DFT results

KTaCl6 (C2/c)
functional: r²SCAN+rVV10
elastic tensor component C11: 35.8 GPa
elastic tensor component C12: 9.8 GPa
elastic tensor component C13: 6.6 GPa
elastic tensor component C22: 25.6 GPa
elastic tensor component C23: 10.7 GPa
elastic tensor component C33: 35.5 GPa

tetragonal La2Pt3ZnSn4 (P-4m2, #115)
functional: r2SCAN
Fermi-level density of states g(E_F) in the presence of SOC: 0.37 per eV per atom